DFT results

DFT (PBEsol) gives orthorhombic Sn8HgAu (C222, orthorhombic) (remark: doubtful: it includes the strain energy of another functional's geometry) a ΔEf of -0.04 eV atom⁻¹. Experimentally, HfO2 (phase not stated) has a formation enthalpy of -271.1 kcal/mol (298 K). MACE-MPA-0+D3(BJ) (machine-learned potential) gives tetragonal hafnium dioxide a ΔEf of -3.77 eV atom⁻¹. DFT (PBE) predicts that TiTaRuCo (P4mm) has a ΔEf of -0.40 eV atom⁻¹. DFT (PBEsol) predicts that tetragonal YAgCs2Br6 (P4/mmm, tetragonal) has a ΔEf of -1.67 eV atom⁻¹. DFT (PBE) gives trigonal Sn4Ge9C3 (P3m1, trigonal) (remark: doubtful: it includes the strain energy of another functional's geometry) a ΔEf of 0.50 eV atom⁻¹. DFT-LDA predicts that hexagonal Zr2SrBaS6 (P-6m2, hexagonal) (remark: doubtful: it includes the strain energy of another functional's geometry) has a ΔEf of -1.87 eV atom⁻¹. DFT (PBE) gives LiBeBi (P63/mmc) a ΔEf of 0.02 eV atom⁻¹. DFT (PBEsol) predicts that monoclinic CoLaP3 (C2/m, monoclinic) has a ΔEf of -0.53 eV atom⁻¹. optB86b-vdW gives trigonal In2GaN2As (P3m1, trigonal) a ΔEf of -0.07 eV atom⁻¹. MACE-MPA-0 (machine-learned potential) predicts that cubic InAgLi2 (F-43m, cubic) has a ΔEf of -0.30 eV atom⁻¹. PW91 predicts that Mg3Pt3As4 (P-43m) (remark: doubtful: it includes the strain energy of another functional's geometry) has a ΔEf of -0.31 eV atom⁻¹. DFT-LDA predicts that orthorhombic Hf2CaO5 (Cmcm, orthorhombic) has a ΔEf of -3.83 eV atom⁻¹. Experimentally, GeO2 (hexagonal, P3121) has a formation enthalpy of -551 kJ/mol (298 K). rVV10 predicts that GeO2 (C2221) (remark: doubtful: it includes the strain energy of another functional's geometry) has a ΔEf of -1.56 eV atom⁻¹. revPBE predicts that tetragonal ZrHfPb2O6 (P4/mmm, tetragonal) has a ΔEf of -2.42 eV atom⁻¹. MS2 gives BaAlSiH (P3m1) (remark: doubtful: it includes the strain energy of another functional's geometry) a ΔEf of -0.52 eV atom⁻¹. rVV10 gives rhombohedral GeSc2S2Te2 (R3m, rhombohedral) a ΔEf of -1.07 eV atom⁻¹.